Calculated properties

* monoclinic ZrO2, C–Ge complex (C_{O}–Ge_{Zr}), charge -1, spin 1/2, on the O site with 4 Zr at a mean 2.21 Å, about C1 symmetry, nucleus: Zr with 6 O at 2.07 to 2.29 Å and 1 C at 2.50 Å, 2.5 Å from the atom with the most spin: HSE06 (remark: this charge is never the stable one; the isotropic part lacks core polarization) ⁹¹Zr anisotropic hyperfine coupling constant b (A∥ = a + 2b) -2.17 MHz